Calculated properties

- CdAl4AsP3S (space group Pm): MS0 hole mass (harmonic mean over directions) 0.452 m_e, median energy of the optical transitions 5.575 eV